DFT results

At the r2SCAN + spin-orbit coupling level, p-type carriers in monoclinic Pb₆Se₅ (space group C2/m) (remark: The undoped crystal's own electrons and holes change the coefficient by 10 μV/K or more up to 10²⁰ per cm³ at 300 K, up to 10²¹ at 600 K and up to 10²¹ at 900 K, and the second set's often at heavier doping and lower temperature too. Those values, of which some even have their sign reversed, hang on the overlap, and on giving electrons and holes the same relaxation time. r2SCAN can close a real gap. HSE06 gives these bands no gap) shows a 300 K Seebeck coefficient when doped to 1e+18 carriers per cubic centimeter of -15 μV/K, a 300 K Seebeck coefficient when doped to 1e+19 carriers per cubic centimeter of -14 μV/K, a 300 K Seebeck coefficient when doped to 1e+20 carriers per cubic centimeter of -5 μV/K and a 300 K Seebeck coefficient when doped to 1e+21 carriers per cubic centimeter of 26 μV/K. According to DFT (r2SCAN), monoclinic Na₅AuO₄ (space group C2/m) has an rms displacement of Na along the a axis at 298 K of 0.118 angstrom, an rms vibrational amplitude of Na in the b direction at 298 K of 0.112 angstrom, an rms displacement of Na along c at 298 K of 0.120 angstrom, an rms displacement of Au along the a axis at 298 K of 0.083 angstrom, an rms vibrational amplitude of Au in the b direction at 298 K of 0.077 angstrom and an rms displacement of Au along c at 298 K of 0.086 angstrom. According to DFT (r2SCAN), CaPd2Ge2 (space group I4/mmm) has a superconducting transition temperature for μ* = 0.10 of 2.5 K and a superconducting transition temperature for μ* = 0.16 of 1.0 K. At the r2SCAN + spin-orbit coupling level, hexagonal YPt₂B (space group P6₂22) (remark: The undoped crystal's own electrons and holes change the coefficient by 10 μV/K or more up to 10²¹ per cm³ at 300 K, up to 10²¹ at 600 K and up to 10²¹ at 900 K, and the second set's often at heavier doping and lower temperature too. Those values, of which some even have their sign reversed, hang on the overlap, and on giving electrons and holes the same relaxation time. r2SCAN can close a real gap. HSE06 gives these bands no gap) shows an a-axis electrical conductivity per relaxation time σ/τ of the undoped material at room temperature of 29 ×10¹⁸ per Ω m s, an a-axis electrical conductivity per relaxation time σ/τ of the undoped material at 600 K of 33 ×10¹⁸ per Ω m s, an a-axis electrical conductivity per relaxation time σ/τ of the undoped material at 900 K of 38 ×10¹⁸ per Ω m s, an intrinsic σ/τ along c at room temperature of 57 ×10¹⁸ per Ω m s, an intrinsic σ/τ along c at 600 K of 64 ×10¹⁸ per Ω m s and an intrinsic σ/τ along c at 900 K of 73 ×10¹⁸ per Ω m s. According to DFT (r2SCAN), InP4N7 (space group Pmn21) (at 300 K) has a lattice thermal conductivity κL of 6.9 W m-1 K-1, a lattice contribution to thermal conductivity in the isotopically pure limit of 7.0 W m-1 K-1, a κph with boundary scattering for 100 nm grains of 5.8 W m-1 K-1, a lattice thermal diffusivity of 3.4 mm²/s, a CV/V of 2.02 MJ/(m³ K) and a heat-capacity-weighted anharmonic linewidth (% of frequency) of 1.0. According to r2SCAN + spin-orbit coupling, holes in Cu2WSe4 (space group P-42m) (remark: The undoped crystal's own electrons and holes change the coefficient by 10 μV/K or more up to 10¹⁸ per cm³ at 900 K, and the second set's often at heavier doping and lower temperature too. Those values hang on the gap, and on giving electrons and holes the same relaxation time. r2SCAN usually makes a gap too narrow. HSE06 gives these bands a gap of 1.59 eV) has a 300 K Seebeck coefficient when doped to 1e+18 carriers per cubic centimeter of 589 μV/K, a 300 K Seebeck coefficient when doped to 1e+19 carriers per cubic centimeter of 392 μV/K, a 300 K Seebeck coefficient when doped to 1e+20 carriers per cubic centimeter of 208 μV/K and a 300 K Seebeck coefficient when doped to 1e+21 carriers per cubic centimeter of 75 μV/K. According to r2SCAN+U and HSE06, tetragonal Cs₄Mn₂PdF₁₂ (space group I4₁/amd) has an ωLO,max of 647 cm^-1. At the r2SCAN + spin-orbit coupling level, electron transport in tetragonal TbIrSi₃ (space group I4mm) (remark: The undoped crystal's own electrons and holes change the coefficient by 10 μV/K or more up to 10²¹ per cm³ at 300 K, up to 10²¹ at 600 K and up to 10²¹ at 900 K, and the second set's often at heavier doping and lower temperature too. Those values, of which some even have their sign reversed, hang on the overlap, and on giving electrons and holes the same relaxation time. In the DFT code and without spin-orbit coupling, HSE06 gives these bands no gap) shows a 300 K Seebeck coefficient when doped to 1e+18 carriers per cubic centimeter of 2 μV/K, a 300 K Seebeck coefficient when doped to 1e+19 carriers per cubic centimeter of 2 μV/K, a 300 K Seebeck coefficient when doped to 1e+20 carriers per cubic centimeter of 2 μV/K and a 300 K Seebeck coefficient when doped to 1e+21 carriers per cubic centimeter of 0 μV/K. According to DFT (r2SCAN), orthorhombic LaBiO₃ (space group Pnma) has a 1D u_rms(La) at 0 K of 0.035 angstrom, a 1D u_rms(Bi) at 0 K of 0.033 angstrom and a 1D u_rms(O) at 0 K of 0.066 angstrom. According to DFT (r2SCAN), MgO (space group R-3m) (at 600 K) has a third-order force as a percentage of the second-order force for classical thermal displacements of 19, a four-phonon share of heat-carrying phonon scattering in per cent of 19 and a percentage of κ_lat carried by phonon coherences of 15. At the r2SCAN+U and HSE06 level, rhombohedral CaFe₂Sb₂(PO₄)₆ (space group R3̄) shows a low-frequency dielectric constant of 8.0. According to r2SCAN + spin-orbit coupling, p-type carriers in orthorhombic CaPtGe₂ (space group Immm) (remark: The undoped crystal's own electrons and holes change the coefficient by 10 μV/K or more up to 10²¹ per cm³ at 300 K, up to 10²¹ at 600 K and up to 10²¹ at 900 K, and the second set's often at heavier doping and lower temperature too. Those values, of which some even have their sign reversed, hang on the overlap, and on giving electrons and holes the same relaxation time. HSE06 gives these bands no gap) has a 900 K Seebeck coefficient when doped to 1e+18 carriers per cubic centimeter of -14 μV/K, a 900 K Seebeck coefficient when doped to 1e+19 carriers per cubic centimeter of -14 μV/K, a 900 K Seebeck coefficient when doped to 1e+20 carriers per cubic centimeter of -14 μV/K and a 900 K Seebeck coefficient when doped to 1e+21 carriers per cubic centimeter of -16 μV/K.